vacant N site near the interface of SiO2 on Si3N4, 6.2 Å into the amorphous Si3N4 from interface 2, at a site bonded to 3 Si by HISS (remark: one site in one model; shallow levels aren't counted; a nearby site is lower; a lower state of another sort isn't counted; includes a wider rearrangement of the stack) => equilibrium charge state for EF = E_VBM of a-Si3N4 3 e, q at EF = E_CBM of amorphous Si3N4 -4 e